Computed values

Ge2SbS2I3 (space group Cmcm) by LDA => electron band mass 0.21 mₑ
rutile TiO2 (space group P42/mnm), +1.5% shear strain between [001] and [100] by GFN1-xTB (tight binding) => electron band mass 1.15 mₑ; vs lab value: unstrained TiO2 (anatase, I41/amd): electron mass = 1 m_e (smallest effective mass, slightly oxygen-deficient)
ScGe2NbO8 (space group I-4), -1% [001] uniaxial strain by PBE (remark: doubtful) => electron band mass 2.09 mₑ
Ba3ZrSn2O9 (space group P4/mmm) by PBEsol => electron band mass 0.25 mₑ
Al2PSb (space group R3m), -3% [0001] uniaxial strain by PBE => electron band mass 0.16 mₑ
NaLiNb2O6 (space group R32) by PBEsol (remark: doubtful) => electron band mass 0.58 mₑ
ScLa2InO6 (space group R3) by rSCAN => electron band mass 0.93 mₑ
Al2AsSb (space group Pmn21) by PBEsol => electron band mass 0.34 mₑ
Mg2CdZnO4 (space group Cm) by PBE => electron band mass 0.24 mₑ
SnPbO2 (space group Cmc21), +4.5% equibiaxial strain in (001) by vdW-DF-C09 => electron band mass 0.23 mₑ
BaSrZr2O6 (space group P4/mmm), +3.6% shear strain between [100] and [001] by PBEsol (remark: doubtful: the result may have an error that comes from the set-up or the analysis) => electron band mass 0.48 mₑ
TiSiC2 (space group P63mc) by PBEsol => electron band mass 0.35 mₑ
SrSc2HfO6 (space group Imm2) by PBEsol => electron band mass 1.32 mₑ
CdMgTe2 (space group P3m1) by PBEsol => electron band mass 0.11 mₑ
wurtzite tin carbide (space group P63mc), +0.75% equibiaxial strain in (0001) by GLLB-SC => electron band mass 0.08 mₑ
zirconium disulfide (space group Pca21), -1.5% [100] uniaxial strain by rev-vdW-DF2 => electron band mass 0.84 mₑ
Zn5HgSTe5 (space group Cm) by PBEsol => electron band mass 0.08 mₑ
defect chalcopyrite zinc thiogallate, +2% equibiaxial strain in (001) by SCAN => electron band mass 0.24 mₑ
silica (space group P6222), biaxially strained by +2.4% in the (10-10) plane, cell otherwise fixed by GLLB-SC (remark: doubtful: the differences between the cells may be largely numerical noise or rounding) => electron band mass 0.56 mₑ; vs lab value: SiO2 (amorphous): electron mass = 0.5 m_e (film, tunnelling effective mass, thermally grown thin oxide, Fowler-Nordheim tunnelling)
AlB3N4 (space group Imm2), at 4 gigapascals by PBEsol+D3(BJ) => electron band mass 0.50 mₑ
Ga4AlAs5 (space group R3m) by r2SCAN+rVV10 => electron band mass 0.05 mₑ
In2GaAlN4 (space group P3m1), -0.5% equibiaxial strain in (0001) by PBE => electron band mass 0.10 mₑ
Sn3SiO8 (space group Immm), +2.25% equibiaxial strain in (001) by rSCAN => electron band mass 0.22 mₑ
Al2CS (space group R3m), -1.2% biaxial strain in the (0001) plane by PBE+D3 => electron band mass 0.33 mₑ
CdZn3Se2Te2 (space group Pm), biaxially strained by +2.4% in the (001) plane, cell otherwise fixed by r2SCAN => electron band mass 0.10 mₑ
SnSi4C5 (space group I-4m2), sheared by +2.25% between the [110] and [001] axes by PBE => electron band mass 0.30 mₑ
RbAu3S2 (space group C2/m) by PBE => electron band mass 0.37 mₑ
BaSrHfTiO6 (space group Pmmm), +0.75% [001] uniaxial strain by PBEsol => electron band mass 0.65 mₑ
Hf3Si3N8 (space group C2) by r2SCAN => electron band mass 0.69 mₑ
cubic perovskite PbSnO3 (space group Pm-3m), at 6 GPa by PBE => electron band mass 0.26 mₑ
Pb2SiSe4 (space group P21/c), +0.75% equibiaxial strain in (001) by r2SCAN => electron band mass 0.43 mₑ
GaFe3O6 (space group R3), cell parameters taken from InFe3O6 by PBE+U (remark: doubtful) => electron band mass 3.71 mₑ